Calculated properties

Task: estimate the r2SCAN+rVV10 result for Ru substituting for Sb (3-fold site) in Sb2AsS2 [C2/m] (1 in 12) (remark: doubtful: it includes the strain energy of another functional's geometry).
Answer: energy of substitution 1.63 eV

Task: estimate the SevenNet-l3i5 (machine-learned potential) result for Cr substituting for Mn in a sheet of VMn3Te8 (1 in 9).
Answer: energy of substitution -0.18 eV

Task: estimate the DFT (r2SCAN) result for Bi substituting for Se in MgTl2SiSe4 [I-42m] (1 in 16).
Answer: energy of substitution 2.62 eV

Task: estimate the hybrid DFT (HSE06) result for Ru replacing Rh (11-fold site) in SrRh6Sb3As [P-6m2, #187] (1 out of 18).
Answer: energy of substitution 0.65 eV

Q: What does DFT-PBEsol give for S substituting for Se (site 1 of 2) in Pd5Se4 [P21/c] (1 in 16)?
A: The energy of substitution is -0.10 eV.

Q: What does SOGGA give for Bi replacing Ca in infinite-layer CaCuO2 (1 out of 8)?
A: The energy of substitution is 3.67 eV.

Q: What does DFT (r2SCAN) give for Co substituting for Fe in K2FeC4O4 [Fddd] (1 in 4)?
A: The energy of substitution is 1.90 eV.

Q: What does DFT-PBEsol give for Cu replacing Zn in VIr2Zn [P4/mmm, #123] (1 out of 8)?
A: The energy of substitution is 0.72 eV.

Q: What does DFT (r2SCAN) give for vanadium replacing Nb in Nb3Ru [Pm-3n, #223] (1 out of 24)?
A: The energy of substitution is 0.16 eV.

Q: What does DFT-PBEsol give for Ga replacing In (site 1 of 3) in In6AlSb7 [I-4m2, #119] (1 out of 12) (remark: doubtful: it relaxed to a cell whose proportions differ from the given one's by over 8%)?
A: The energy of substitution is -0.04 eV.

Task: estimate the DFT (r2SCAN) result for vanadium replacing Nb in NbS [P3m1, #156] (1 out of 18).
Answer: energy of substitution 0.27 eV

Q: What does DFT (r2SCAN) give for Y replacing Hf (site 2 of 2) in Hf4GaGeC2 [P-6m2, #187] (1 out of 16)?
A: The energy of substitution is 0.64 eV.

Task: estimate the PBEsol+D3 result for Sb replacing Mg in SrMg2H6 [P4/mmm, #123] (1 out of 8) (remark: doubtful: it includes the strain energy of another functional's geometry).
Answer: energy of substitution 3.19 eV

Task: estimate the r2SCAN+SOC result for Sc replacing Ti (site 1 of 2) in Ti2TaNbC4 [P4mm, #99] (1 out of 8) (remark: doubtful: it includes the strain energy of another functional's geometry).
Answer: energy of substitution 0.46 eV

Task: estimate the PET-OMat-S+D3(BJ) (machine-learned potential) result for Ga replacing Cd (site 1 of 4) in Mg3Cd4Se2Te5 [P1, #1] (1 out of 8).
Answer: energy of substitution 0.63 eV

Task: estimate the MACE-MPA-0 (machine-learned potential) result for Al replacing Si (site 6 of 14) in GeSi7 [P1, #1] (1 out of 28).
Answer: energy of substitution 0.41 eV